Computed values

With PBEsol (partly with r2SCAN force constants) + T-matrix and Boltzmann transport, we obtain for a fluorine interstitial in ZnO (charge -1, no free-carrier scattering, 1e20 defects/cm³) (remark: the same calculation in r2SCAN missed its lab check on dopants that give free carriers; the defect's scattering is probably a little low) a mean phonon relaxation rate due to defect scattering at 1.5 THz of 2.3 ns⁻¹, a mean phonon relaxation rate due to defect scattering at 2 THz of 7.0 ns⁻¹, a mean phonon relaxation rate due to defect scattering at 3 THz of 42 ns⁻¹ and a mean phonon relaxation rate due to defect scattering at 4 THz of 56 ns⁻¹.
With r2SCAN+rVV10, we obtain for the Wulff shape of tetragonal (P42/nmc) HfO2 (indexed on the primitive cell, with water at a chemical potential of -1.0 eV from a free molecule's energy at 0 K, built from the faces (001), (100), (101), (110), (112)) (remark: not checked against measurements) an area share of the (101) faces of 38 %, an area share of the (001) faces of 3 %, an area share of the (110) faces of 31 %, an area share of the (100) faces of 7 % and an area share of the (112) faces of 22 %.
Calculations on NbPd2 (space group Immm) with r²SCAN (remark: not checked against measurements) yield a G/A (ballistic) across (111) of 1.01 ×10¹⁵ S/m² and a direction-averaged specific Sharvin conductance of 0.883 ×10¹⁵ S/m².
Calculations on O on Ge's site in diamond-cubic Ge (space group Fd-3m) (neutral, O relaxed off the site, 1e20 defects/cm³) with HSE06 (partly with r2SCAN force constants) + T-matrix and Boltzmann transport (remark: the same calculation in r2SCAN missed its lab check; from a small supercell, whose images affect the defect strongly; rough, as an atom is too loosely held to be harmonic; rough, as it relaxed to another structure than r2SCAN's; that move may be an artifact of one k-point; rough, as its distortion may be an artifact of one k-point) yield a lattice thermal conductivity κ_L at 300 K for a boundary mean free path of 20 nm of 6.17 W/(m·K), a lattice thermal conductivity κ_L at 300 K for a boundary mean free path of 100 nm of 10.4 W/(m·K) and a lattice thermal conductivity κ_L at 300 K for a boundary mean free path of 1000 nm of 13.7 W/(m·K).
With transition-state theory on r2SCAN+rVV10, we obtain for the reaction O-H* + Ru(EtCp)2 → O-Ru(EtCp)* + EtCpH (Ru(EtCp)2 = bis(ethylcyclopentadienyl)ruthenium) at a full inhibitor layer of bis(dimethylamino)dimethylsilane (bound by SiMe2(NMe2)2 + H* → SiC4H12N* + C2H7N; 2.3 per nm²), less one molecule per cell, on hydroxylated m-ZrO2(-111) surface (4.5 bridging OH/nm²) (1.33 nm² cell, gas at 10 Pa) (remark: not checked against measurements; with estimated vibrations) an E_a(from adsorbed state, 250 °C) in the Arrhenius rate law of 2.65 eV, a log10 of the pre-exponential factor for the reaction from the adsorbed state in s⁻¹ at 250 °C of 12.5, a log10(k/s⁻¹) from the adsorbed state at 250 °C of -13.0, a log10 k_r (reverse reaction, k_r in s⁻¹) at 250 °C of 5.4 and a lg of the reactive collision probability at the surface at 250 °C of -21.0.
With TASK, we obtain for H interstitial near the o-Hf0.5Zr0.5O2(100)/a-SiO2 interface (4.1 Å into the orthorhombic Hf0.5Zr0.5O2 from interface 2, bonded to 1 O at charge +1, bonded to 1 Hf + 2 Zr at charge -1) (remark: one site in one model; a metastable level in HSE06; the H stays a proton, with its electrons on the stack's own atoms; the same calculation in HSE06 missed its lab check) an ε(0/-1) − E_VBM (orthorhombic Hf0.5Zr0.5O2) of 1.83 eV.
With HSE, we obtain for rock-salt ZrN (remark: not checked against measurements) a total Fermi surface area, summed over both spins of 45.4 Å⁻², an average Fermi velocity of 12.2 ×10⁵ m/s and a density of states at the Fermi level of 0.287 states/(eV atom).
With r2SCAN+rVV10, we obtain for the reaction O-H* + O-ZnEt* → (O)2Zn* + C2H6 (later ligand exchange; following O-H* + ZnEt2 → O-ZnEt* + C2H6; the grafted Zn is bonded to two O of the surface) on amorphous InGaZnO4 with 6.9 OH groups per square nanometer (1.16 nm² cell) (remark: one patch of a glass that a learned potential made) a QTAIM (Bader) charge of the reacting O atom at the transition state of -1.27 e, a QTAIM (Bader) charge of the reacting H atom at the transition state of 0.40 e, a QTAIM (Bader) charge of the reacting Zn atom at the transition state of 1.24 e and a QTAIM (Bader) charge of the reacting C atom at the transition state of -0.36 e.
Calculations on the etch reaction 1/2 Y2O3(s) + 3 HCl(g) + TMEDA(g) → YCl3(TMEDA)(g) + 1.5 H2O(g) (TMEDA = tetramethylethylenediamine) of bulk Y2O3 crystal (space group Ia-3) with RPBE//r2SCAN+rVV10 (remark: only r2SCAN+rVV10 has a lab check's verdict) yield a ΔE_rxn per atom removed (overall reaction) of -1.35 eV.
With r2SCAN+rVV10 on rescaled rev-vdW-DF2 geometries, we obtain for one H atom filling a single Ni vacancy 4.2 Å beneath the Al/Ni-terminated (110) facet of NiAl (H sits at the side of the vacancy, whose formation is included) (remark: the same calculation in rev-vdW-DF2 missed its lab check on pure metals) a substitution energy (H taken from gaseous ½ H2, Ni returned to ferromagnetic solid Ni) of 1.44 eV.
Calculations on Mg-doped polar orthorhombic Hf0.5Zr0.5O2 (Pca2₁) with Mg on 6.25% of cation sites and charge-compensating vacancies on 3.12% of O sites ((111) film at 0% biaxial strain, one quasi-random Hf15Zr15Mg2O62 cell, single domain, axis 1 the long one and 3 along the polarization as counted from fluorite) with r2SCAN+rVV10 yield a clamped-ion term e33^(0) of 0.54 C/m2, an internal-strain contribution to the piezoelectric constant e33 of -1.45 C/m2 and an elastic stiffness coefficient C33, clamped-ion contribution of 439 GPa.
Calculations on the gas-phase insertion MoO2I2 + SiH2 → MoO2(SiH2I)I with PBE0-D3(BJ)//ωB97X-D3(BJ) (remark: the same calculation in ωB97M-V missed its lab check on transition metals' reaction enthalpies; a species has a lower, rearranged form; the bond is only partly broken in the product) yield a reaction enthalpy ΔH_r (298 K) of -207.7 kJ mol⁻¹.